Within DD-PBE0, LiNO2 (Imm2, orthorhombic) is found to have a calculated band gap Eg of 5.83 eV.

Within WC, N2TeZr2 (P63/mmc, hexagonal) (external pressure of 5 GPa) is found to have a calculated band gap Eg of 0.00 eV.

Within GW (G0W0@r2SCAN), BrCaCl2Cs (P4/mbm, tetragonal) is found to have a calculated band gap Eg of 7.83 eV.

Within PBEsol+D3(BJ), CaCu2Zn3 (P6/mmm) is found to have a calculated band gap Eg of 0.00 eV.

δ-Al3Ni2 ([0001]–[11-20] shear strain: +0.75%) was studied in AM05, where its calculated band gap Eg equals 0.00 eV.

Within AM05, CsAgZnSe2 (I-4m2) is found to have a calculated band gap Eg of 0.85 eV.

LiHgBiF6 (P3) was studied in DSH, where its calculated band gap Eg equals 6.64 eV.

SrZrO2S (P4mm) was studied in PBE0-1/3, where its calculated band gap Eg equals 5.53 eV.